{"formula": "FLi", "sg": "Fm-3m", "xc": "GW (G0W0 from PBE)", "calculated Eg [eV]": 13.58, "observed": "band gap = 13.6 eV (NaCl structure)"}
{"formula": "Mg2SSe", "sg": "R-3m", "xc": "LDA", "calculated Eg [eV]": 1.88}
{"formula": "AgBiClP", "sg": "Pm", "case": "under 1.5 GPa", "xc": "LDA", "remark": "doubtful", "DOS within ~0.2 eV of EF [states/eV per atom]": 0.194}
{"formula": "BaO3Ti", "sg": "Amm2", "case": "+3% strain along [010], no Poisson relaxation", "xc": "GGA-PBE", "strain energy per atom [meV per atom]": 6.675, "uniaxial tensile stress (negative in compression) [GPa]": 5.385}
{"formula": "MnPd", "sg": "P4/mmm", "case": "in the unit cell of NiMn", "xc": "GGA-PBEsol", "net magnetic moment μ [μB/atom]": 2.12}
{"formula": "OZn", "sg": "F-43m", "xc": "GGA-PBEsol", "double refraction (ne − no)": 0.000, "observed": "OZn (hexagonal, P63mc): size of the birefringence = 0.016 (at 589 nm)"}
{"formula": "As3B4In4Sb5", "sg": "Pmm2", "xc": "PET-MAD-S 1.6 (machine-learned potential)", "formation enthalpy [eV per atom]": 0.23}
{"formula": "Hf2O8TiZr", "sg": "Amm2", "xc": "GGA-PBEsol", "unit-cell parameter a [Å]": 3.523, "b [Å]": 7.032, "lattice constant c [Å]": 10.29, "ρ [g/cc]": 8.130, "mean nearest-neighbor separation [Å]": 2.001}
{"formula": "HgZnTe2", "sg": "P3m1", "xc": "r2SCAN+D3(BJ)", "remark": "doubtful: it includes the strain energy of another functional's geometry", "formation enthalpy [eV per atom]": -0.34}
{"formula": "Al5CoW2", "sg": "P4/mmm", "case": "+1.5% strain along [100], no Poisson relaxation", "xc": "MACE-MPA-0 (machine-learned potential)", "strain energy per atom [meV per atom]": 1.819, "uniaxial tensile stress (negative in compression) [GPa]": 2.719}
{"formula": "Mn2Sb2Yb", "sg": "P-3m1", "case": "under biaxial strain of -3% in the (0001) plane", "xc": "GGA-PBE", "net magnetic moment μ [μB/atom]": 0.00}
{"formula": "C8Co8LuY", "sg": "P-4m2", "xc": "GGA-PBE", "formation enthalpy [eV per atom]": 0.14}